Computed values

YCuS2 (space group C2/m)
functional: HSE12s
calculated smallest direct gap: 2.693 eV
hole mass (harmonic mean over directions): 0.631 m_e

Ba2SrFeS6 (space group I4/m)
functional: PBEsol+DMFT
largest lasting moment of a d shell in the paramagnet: 3.077 μB
largest instantaneous moment of a d shell: 3.308 μB